Simulation summary

Formula & Space group & Case & Theory & Remark & E$_{form}$ [eV/atom] \\
\hline
CuRh$_8$ & I4/mmm & - & PET-OMat-S (machine-learned potential) & - & 0.0 \\
InAlSc$_4$Si$_4$ & P4/m & - & DFT-PBEsol & - & -0.7 \\
TlOsOCl$_4$ & C2/m & nanosheet, 1 layer & rVV10 & - & -0.9 \\
Y4Au3Zn & P4/mmm & - & PET-OMat-S (machine-learned potential) & - & -0.8 \\
VNbS$_5$ & P2$_1$/m & - & PET-OMat-S (machine-learned potential) & doubtful: it includes the strain energy of another functional's geometry & -0.8 \\
TlCsSe$_2$ & I4/mcm & - & WC & - & -0.7 \\
AlMn$_2$Si & I4/mmm & - & r²SCAN+rVV10 & - & -0.3 \\
P$_2$WO$_8$ & P-3m1 & - & DFT (r2SCAN) & doubtful: it includes the strain energy of another functional's geometry & -2.2 \\
Al$_2$AuZr$_2$ & P4/mbm & - & DFT (r2SCAN) & - & -0.6 \\
Na2ZrTeO6 & R-3 & - & DFT (r2SCAN) & - & -2.3 \\
Hf$_5$C$_4$N & Immm & - & DFT (r2SCAN) & - & -1.3 \\
AlRu$_3$Ta$_4$ & P4/mmm & - & hybrid DFT (HSE06) & doubtful: it includes the strain energy of another functional's geometry & -0.4 \\
carbon dioxide (CO$_2$) & C2 & - & hybrid DFT (HSE06) & - & -0.9 \\
Sr4Al3Ga3 & Amm2 & - & DFT-PBEsol & - & -0.3 \\
NbTiHfSi$_6$ & Imm2 & - & PET-OMat-S (machine-learned potential) & - & -0.4 \\
MgHf2Ni4Al & P-3m1 & - & MACE-MPA-0 (machine-learned potential) & - & -0.5 \\
Ta5Mo4Co & P4/mmm & - & DFT (r2SCAN) & - & -0.2 \\
ordered Hf$_{2.5}$Zr$_{0.5}$Co & Cm & - & DFT-PBEsol & - & -0.2 \\
Ru4RhAl5 & P4/m & - & DFT-PBEsol & - & -0.7 \\
Ru$_6$Ti$_2$C & Fm-3m & - & DFT-PBEsol & - & -0.3 \\
TaZr$_2$Si$_2$ & P4/mbm & - & SevenNet-l3i5 (machine-learned potential) & - & -0.8 \\
CsCl-type TlLa & Pm-3m & - & PET-OMAD-S (machine-learned potential) & - & -0.5 \\
Al$_4$CuRu & P4/nbm & - & hybrid DFT (HSE06) & doubtful: it includes the strain energy of another functional's geometry & -0.4 \\
Mn2Al3Ga3 & C222 & - & SevenNet-0 (machine-learned potential) & - & -0.1 \\
Y$_3$LaSi$_4$ & Amm2 & - & MACE-MPA-0 (machine-learned potential) & - & -0.8 \\
BaAgBiS3 (barium silver bismuth sulfide) & P21/m & - & DFT (r2SCAN) & - & -1.1 \\
Zn$_2$Ca$_2$SrSi$_2$ & R-3m & - & DFT-PBEsol & - & -0.4 \\
Zn$_2$Ag$_2$Ba & I4/mmm & - & WC & - & -0.2 \\
famatinite-type In$_{0.25}$Ga$_{0.75}$N & - & - & MACE-MPA-0 (machine-learned potential) & - & -0.4 \\
VCsCl$_6$ & C2/m & - & PET-OMAD-S (machine-learned potential) & - & -1.3 \\
WYN$_3$ & Cmcm & - & WC & doubtful: it includes the strain energy of another functional's geometry & -1.3 \\
Al$_2$Au$_3$ & Pnma & - & PET-OMat-S (machine-learned potential) & - & -0.4 \\